Computed values

We ran ωB97X-D3(BJ) on the reactant-complex minimum on the gas-phase potential energy surface for the protolysis PtCl2(CO)2 + CH3C(O)OH → Pt(CH3C(O)O)Cl(CO)2 + HCl (singlet state) and found that its Pt-Cl distance (bond that the reaction breaks) is 2.30 Å, its Pt-Cl Mayer bond order (bond that the reaction breaks) is 0.73, its H-O distance (bond that the reaction breaks) is 0.98 Å, its H-O Mayer bond order (bond that the reaction breaks) is 0.91, its Pt-O distance (bond that the reaction forms) is 3.20 Å and its Pt-O Mayer bond order (bond that the reaction forms) is 0.04.

We ran ωB97X-D3(BJ) on the activated complex of the bimolecular gas-phase abstraction in which PtCl2(CO)2 and GeH3 react to form PtCl(CO)2 and GeH3Cl (S = 1/2 pathway) and found that its Pt-Cl distance (breaking bond) is 2.54 Å, its Pt-Cl Mayer bond order (breaking bond) is 0.42, its Ge-Cl distance (forming bond) is 2.45 Å and its Ge-Cl Mayer bond order (forming bond) is 0.52.